Computed values

We ran HSE06@PBE on HfSiC<sub>2</sub> (space group P3m1, No. 156) ([0001] axis strained uniaxially by -2%) and found that its calculated E<sub>gap</sub> is 2.18 eV.

We ran PBE0@PBE on W4Se7Te (space group P3m1) (-4.5% biaxial strain in the (0001) plane, other dimensions held) and found that its calculated E<sub>gap</sub> is 1.59 eV.

When HfSnS4 (space group P3m1) (-2% biaxial strain in the (0001) plane) is calculated with PBE0, the calculated E<sub>gap</sub> is 2.52 eV.

When CsBiF<sub>6</sub> (space group R-3, No. 148) is calculated with HSE06@PBE, the calculated E<sub>gap</sub> is 5.18 eV.

When ordered GaSe<sub>0.5</sub>S<sub>0.5</sub> (space group P3m1, No. 156) (biaxial ε<sub>∥</sub> = -3%, (0001) plane) is calculated with PBE+D3(BJ), the calculated E<sub>gap</sub> is 1.55 eV.

When ordered NaTa<sub>0.5</sub>Nb<sub>0.5</sub>O<sub>3</sub> (space group Amm2, No. 38) (+2.4% strain along the [010] axis, no transverse cell relaxation) is calculated with HSE06@PBE, the calculated E<sub>gap</sub> is 4.19 eV.

We ran DFT-HSE06 on CuBiO<sub>2</sub> (space group P4mm, No. 99) and found that its calculated E<sub>gap</sub> is 0.00 eV.

We ran DFT-PBEsol on Au3CuSn4 (space group C2/m) (+2% biaxial strain in the (001) plane, other dimensions held) and found that its calculated E<sub>gap</sub> is 0.00 eV.

We ran DFT-HSE06 on NaAlH4 (space group I41/a) and found that its calculated E<sub>gap</sub> is 5.75 eV.

When MnNiO2 (space group P4/mmm) is calculated with DFT-PBEsol, the calculated E<sub>gap</sub> is 0.00 eV.

When RuCu (space group C2/m) is calculated with revTPSS, the calculated E<sub>gap</sub> is 0.00 eV.

We ran rev-vdW-DF2 on ordered Hf<sub>0.25</sub>Zr<sub>0.75</sub>O<sub>2</sub> (space group I-42m, No. 121) and found that its calculated E<sub>gap</sub> is 4.13 eV.

We ran vdW-DF on ordered Cd<sub>0.5</sub>Hg<sub>0.5</sub>Br<sub>2</sub> (space group P-4m2, No. 115) and found that its calculated E<sub>gap</sub> is 1.86 eV.

We ran DFT (LDA) on Ge<sub>2</sub>Sc<sub>2</sub>S<sub>2</sub>Te<sub>3</sub> (space group Cm, No. 8) and found that its calculated E<sub>gap</sub> is 0.72 eV.

Measurements on Lu2O3 (Ia-3) find a band gap of 5.5 eV. We ran DFT-PBE on A-type Lu2O3 (space group P-3m1) and found that its calculated E<sub>gap</sub> is 3.91 eV.

When a sheet of SnSeTe (on the lattice of MoSeTe) is calculated with DFT-HSE06, the calculated E<sub>gap</sub> is 0.00 eV.